Simulation summary

According to r2SCAN with HSE06 band edges, Ir on Si's site in alpha-Si3N4 in P31c (on the 6c site with 4 N neighbours at a mean 1.74 Å, in the growth that favours it most, with chemical potentials relative to the elements of -0.07 eV for Ir and -1.6 eV for Si) (remark: an unsure finite-size correction; not checked against measurements) has a charge-state -3 formation energy (EF at the VB maximum) of 18.07 eV, a charge-state -4 formation energy (EF at the VB maximum) of 23.08 eV and a charge-state -5 formation energy (EF at the VB maximum) of 28.67 eV.

At the HSE level, In_Al in magnesium aluminum oxide spinel in #227 (remark: this charge state isn't settled) shows a closest indium–oxygen distance, charge state 0 of 2.10 Å, a Δr(In) from the lattice site, q = 0 of 0.00 Å, a closest indium–oxygen distance, charge state -2 of 2.30 Å and a Δr(In) from the lattice site, q = -2 of 0.38 Å.

According to HSE06 ΔSCF on r2SCAN geometries, an O atom (neighbours Ga at 1.83 Å (which has 4 O), Ga at 2.01 Å (5 O), In at 2.24 Å (5 O); 3.27 Å from the defect) at an O vacancy (charge 0; the missing O was bonded to 2 In and 2 Ga; nearest metals In at 2.0 Å, In at 2.0 Å, Ga at 2.1 Å, Ga at 2.5 Å and Ga at 3.1 Å) in amorphous In-Ga oxide (In:Ga = 1:5) (remark: not checked against measurements; a learned potential made the glass) has an O 1s chemical shift in binding energy, referenced to the average of all O sites in the defect-free film of -0.65 eV.

At the harmonic transition-state theory on RPBE//rev-vdW-DF2 level, the reaction SiClN(C(CH3)(NCH3))(CH3)* → Me-amd* + SiCl* on Si-terminated MnP-type RhSi(011) (axes b < a < c) (Me-amd: N,N'-dimethylacetamidinate) (remark: a lower minimum than the products' lies just after the saddle) shows a log10 of the reverse rate coefficient in s⁻¹ per surface site at 300 °C, for unit coverages of the reacting species of 7.1.

At the r2SCAN-D4//ωB97X-D3(BJ) level, the gas-phase dissociative ionization e⁻ + SnMeBr3 → SnMeBr2 + Br⁺ + 2 e⁻ (remark: not checked against measurements) shows a thermodynamic threshold (T = 0 K) of 14.96 eV.

According to optB88-vdW//rev-vdW-DF2, the splitting of adsorbed H2 into 2 adsorbed hydrogen atoms on the molybdenum (110) surface carrying 4.5 N(CH3)2 species per square nanometer (periodic surface cell of 1.12 square nanometres) (remark: not checked against measurements; it may split as it lands) has a reaction energy at infinite separation of the adsorbed species of -1.25 eV.

At the r2SCAN on rescaled PBEsol geometries level, an isolated 2.99 nm thick (110) slab of cubic cobalt aluminide (CoAl) in #221 (thickness of 15 atomic planes) (remark: not checked against measurements) shows an E − E_bulk per atom at 0 K of 0.114 eV per atom and an excess energy per unit nominal surface area at 0 K of 2.43 J m⁻².

At the HSE level, an O vacancy (charge +1; the missing O was bonded to 1 In, 2 Ga and 1 Zn; nearest metals Ga at 1.7 Å, Zn at 2.2 Å, In at 2.6 Å, Ga at 2.8 Å and Ga at 3.1 Å) in amorphous In-Ga-Zn-O (In:Ga:Zn = 1:3:6) (remark: not checked against measurements; a learned potential made the glass) shows a ΔE vs. the mean of the q+1 and q−1 charge states (state q never stable if ΔE > 0) of 0.67 eV.